Computed values

Compound & Space group & measured & Theory & Result \\
\hline
CsTlMgBr6 & P312, No. 149 & - & r2SCAN+rVV10 shifted to the HSE06 gap & RI at 589 nm (polarization ⊥ c) 2.00; refractive index nc at 589 nm 1.90 \\
C12H16FeN6O2S2 & P-1, No. 2 & - & r2SCAN+rVV10 shifted to the HSE06 gap & index of refraction at 38° to the a-axis for a wavelength of 589 nm 1.76; 589 nm refractive index for polarization 32° off the c-axis 2.06; 589 nm refractive index along an indicatrix axis inclined at 32° to b 2.22 \\
Ba2SrAl2As4 & C2/m & - & r2SCAN+rVV10 shifted to the HSE06 gap & real part of the refractive index for E ∥ b at 589 nm 3.34; index of refraction at 22° to the a-axis for a wavelength of 589 nm 3.54; 589 nm refractive index for polarization 42° off the c-axis 4.08 \\
SnVO4 & Cmmm, No. 65 & - & r2SCAN+U shifted to the HSE06 gap & refractive index at 589 nm for light polarized along a 2.38; real part of the refractive index for E ∥ b at 589 nm 2.19; refractive index nc at 589 nm 2.44 \\
Rb2HfBrCl5 & I4mm, No. 107 & - & r2SCAN+rVV10 shifted to the HSE06 gap & RI at 589 nm (polarization ⊥ c) 1.81; refractive index nc at 589 nm 1.83 \\
MgSO4 & I41/amd, No. 141 & MgSO4 (phase not stated): refractive index = 1.56 (293 K); MgSO4 (rhombic): refractive index = 1.56 (at 589 nm) & r2SCAN shifted to the HSE06 gap & RI at 589 nm (polarization ⊥ c) 1.64; refractive index nc at 589 nm 1.69 \\
BiIn3S6 & P21/m, No. 11 & - & r2SCAN+rVV10 shifted to the HSE06 gap & n (λ = 589 nm, E nearly ⊥ bc) 3.16; 589 nm refractive index for polarization 10° off the c-axis 3.26; real part of the refractive index for E ∥ b at 589 nm 3.32 \\
NaMnBrF2 & P21/m, No. 11 & - & r2SCAN+U shifted to the HSE06 gap & real part of the refractive index for E ∥ b at 589 nm 1.65; 589 nm refractive index for polarization 51° off the c-axis 1.66; index of refraction at 37° to the a-axis for a wavelength of 589 nm 1.70 \\
UHCl6 & P-1, No. 2 & - & r2SCAN+rVV10 shifted to the HSE06 gap & 589 nm refractive index for polarization 27° off the c-axis 1.75; index of refraction at 26° to the a-axis for a wavelength of 589 nm 1.88; 589 nm refractive index along an indicatrix axis inclined at 52° to b 1.97 \\
Y2Ti2SiO9 & C2/m & - & r2SCAN shifted to the HSE06 gap & refractive index nc at 589 nm 2.03; refractive index at 589 nm normal to the bc plane 2.11; real part of the refractive index for E ∥ b at 589 nm 2.13 \\
Ti2Sn3O10 & Cmm2, No. 35 & - & r2SCAN shifted to the HSE06 gap & refractive index at 589 nm for light polarized along a 2.15; real part of the refractive index for E ∥ b at 589 nm 2.12; refractive index nc at 589 nm 2.26 \\
henmilite (Ca2Cu[B(OH)4]2(OH)4) & - & - & r2SCAN shifted to the HSE06 gap & 589 nm refractive index for polarization 9° off the c-axis 1.55; index of refraction at 22° to the a-axis for a wavelength of 589 nm 1.59; 589 nm refractive index along an indicatrix axis inclined at 20° to b 1.60 \\
K3InNp2S6 & C2/m, No. 12 & - & r2SCAN+rVV10 shifted to the HSE06 gap & real part of the refractive index for E ∥ b at 589 nm 1.04; refractive index at 589 nm for light polarized along a 1.05; n(589 nm, E ⊥ ab) 2.24 \\
Ca2MgO3 & P-3m1, No. 164 & - & r2SCAN shifted to the HSE06 gap & RI at 589 nm (polarization ⊥ c) 1.84; refractive index nc at 589 nm 1.85 \\
Na2NpSnS4 & P2/m, No. 10 & - & r2SCAN shifted to the HSE06 gap & index of refraction at 34° to the a-axis for a wavelength of 589 nm 2.47; real part of the refractive index for E ∥ b at 589 nm 2.73; 589 nm refractive index for polarization 15° off the c-axis 2.79 \\
InBO2 & P41 & - & r2SCAN shifted to the HSE06 gap & RI at 589 nm (polarization ⊥ c) 2.42; refractive index nc at 589 nm 3.03 \\
Li2Mg[B6O7(OH)6]2·2H2O & P-1, No. 2 & - & r2SCAN+rVV10 shifted to the HSE06 gap & 589 nm refractive index along an indicatrix axis inclined at 51° to b 1.47; 589 nm refractive index for polarization 35° off the c-axis 1.54; index of refraction at 30° to the a-axis for a wavelength of 589 nm 1.56 \\
LiLa(CO3)2 & C2/c & - & r2SCAN shifted to the HSE06 gap & 589 nm refractive index for polarization 7° off the c-axis 1.61; real part of the refractive index for E ∥ b at 589 nm 1.74; n (λ = 589 nm, E nearly ⊥ bc) 1.76 \\
CaC2 & Immm, No. 71 & CaC2 (I4/mmm): refractive index = 1.75; CaC2 (tetragonal, I4/mmm): refractive index = 1.75 (at 589 nm, 298 K) & r2SCAN shifted to the HSE06 gap & refractive index at 589 nm for light polarized along a 1.84; real part of the refractive index for E ∥ b at 589 nm 2.24; refractive index nc at 589 nm 1.90 \\
CsKBeH4 & Cmcm & - & r2SCAN shifted to the HSE06 gap & refractive index at 589 nm for light polarized along a 1.64; real part of the refractive index for E ∥ b at 589 nm 1.64; refractive index nc at 589 nm 1.67 \\
C14H12N2O2 & P21/c, No. 14 & - & r2SCAN+rVV10 shifted to the HSE06 gap & 589 nm refractive index for polarization 24° off the c-axis 1.97; real part of the refractive index for E ∥ b at 589 nm 2.15; index of refraction at 37° to the a-axis for a wavelength of 589 nm 2.44 \\
C16H8Br2O4 & C2/c, No. 15 & - & r2SCAN+rVV10 shifted to the HSE06 gap & 589 nm refractive index for polarization 28° off the c-axis 1.62; real part of the refractive index for E ∥ b at 589 nm 1.90; index of refraction at 11° to the a-axis for a wavelength of 589 nm 2.05 \\
C4H10Cl2N10Zn & C2/c, No. 15 & - & r2SCAN+rVV10 shifted to the HSE06 gap & real part of the refractive index for E ∥ b at 589 nm 1.64; 589 nm refractive index for polarization 20° off the c-axis 1.68; index of refraction at 53° to the a-axis for a wavelength of 589 nm 1.81 \\
K2Cu2USe4 & C2/m, No. 12 & - & r2SCAN+rVV10 shifted to the HSE06 gap & 589 nm index of refraction with vibration direction nearly normal to (001) 2.49; index of refraction at 3° to the a-axis for a wavelength of 589 nm 3.07; real part of the refractive index for E ∥ b at 589 nm 3.30 \\